DFT results

crystal	space group	system	theory	remark	frequency at 50% cumulative lattice thermal conductivity [1/cm]	frequency at 90% cumulative lattice thermal conductivity [1/cm]
layered RhLiO<sub>2</sub>	-	at 300 K	r2SCAN	-	123	399
K<sub>2</sub>B<sub>2</sub>S<sub>7</sub>	C2/c, #15	at 600 K	r2SCAN	-	36	174
NiY<sub>2</sub>B<sub>4</sub>O<sub>10</sub>	P2<sub>1</sub>/c, #14	at 600 K	r²SCAN+U	-	85	444
double perovskite La<sub>2</sub>LiSbO<sub>6</sub>	-	at 300 K	r2SCAN	-	51	134
Sc<sub>2</sub>Se<sub>3</sub> (scandium(III) selenide)	C2/m, #12	at 600 K	r2SCAN	-	53	132
Zr<sub>2</sub>O<sub>9</sub>As<sub>2</sub>	C2/m, #12	at 600 K	r2SCAN	-	72	356
Mn<sub>2</sub>Sr<sub>3</sub>O<sub>6</sub>	R-3c, #167	at 300 K	r²SCAN+U	-	68	201
3R-molybdenum sulfide selenide	-	at 600 K	r²SCAN+rVV10	-	84	146
PtCuSr<sub>3</sub>O<sub>6</sub>	C2/c, #15	at 300 K	r2SCAN	-	63	157
KZn4Sb3O12	R3	at 300 K	r2SCAN	-	45	110
monoclinic SmB3O6	#15	T = 600 K	r2SCAN	-	152	847
CsCl-type CoSi	Pm-3m	at 300 K	r2SCAN	These force constants put the top of the spectrum at 397 cm⁻¹, where frozen waves give 421, so the fit is doubtful	153	241
MnV3O8	Cm	at 300 K	r²SCAN+U	-	68	239
langasite-type Ga<sub>2</sub>Ba<sub>3</sub>Ge<sub>4</sub>O<sub>14</sub>	-	at 300 K	r2SCAN	-	50	127
O'3-NaNiO2	C2/m	at 600 K	r²SCAN+U	-	151	343
SrSiB<sub>2</sub>O<sub>6</sub>	R-3, #148	at 300 K	r2SCAN	-	82	383
ordered WSe<sub>0.5</sub>S<sub>1.5</sub>	P-6m2, #187	at 600 K	r²SCAN+rVV10	-	102	142
CaSr<sub>2</sub>F<sub>6</sub>	Immm, #71	at 300 K	r2SCAN	-	69	221
V3OF5	C2/m	at 600 K	r²SCAN+U	-	88	218
In<sub>2</sub>SrSe<sub>2</sub>S<sub>2</sub>	Cccm, #66	at 300 K	r²SCAN+rVV10	-	34	94
K2GeF6	P-3m1	at 300 K	r2SCAN	-	60	338
Cr<sub>2</sub>Ba<sub>3</sub>S<sub>6</sub>	R-3c, #167	at 300 K	r2SCAN	-	45	188
IrMgBa<sub>2</sub>O<sub>6</sub>	Fm-3m, #225	at 300 K	r2SCAN	-	71	163
InBaP	Pnma, #62	at 300 K	r²SCAN+rVV10	-	37	93